First-principles data

ωB97M-V//r2SCAN+rVV10 gives the reaction O-H* + Ru(C6H6)(chd) → O-Ru(C6H6)(chd·H)* (Ru(C6H6)(chd) = (benzene)(1,3-cyclohexadiene)ruthenium) at a full inhibitor layer of (dimethylamino)trimethylsilane (bound by SiMe3(NMe2) + H* → SiC3H9* + C2H7N; 0.7 per nm²) on methylated a-SiO₂ representing SiOCH, with surface densities of 2.8 nm⁻² for Si-CH₃ and 1.4 nm⁻² for OH (1.45 nm² of surface per supercell) (remark: not checked against measurements; one patch of a glass that a learned potential made; the slab may have a lower form) an E_TS relative to the separated reactants of 1.17 eV, an activation barrier from the adsorbed state of 1.90 eV, a ΔE_TS = E_TS(with inhibitor) − E_TS(without inhibitor), best site on each surface of 1.05 eV and an energy change of reaction from isolated reactants to adsorbed products of -0.24 eV.
rev-vdW-DF2//r2SCAN+rVV10 predicts that the reaction Hf(NEtMe)4 → Hf(NEtMe)3* + NEtMe* (Hf(NEtMe)4 = tetrakis(ethylmethylamido)hafnium) at a full inhibitor layer of 3-hexyne (bound by hexyne → C6H9* + ½ H2; 3.2 per nm²) on bare Ru(0001) surface (1.57 nm² of surface per supercell) (remark: not checked against measurements; from a constrained structure, not a true saddle; the inhibitors move aside, over an unknown barrier) has an E_TS relative to the separated reactants of 4.13 eV, an activation barrier from the adsorbed state of 4.83 eV and a ΔE_TS = E_TS(with inhibitor) − E_TS(without inhibitor), best site on each surface of 6.45 eV.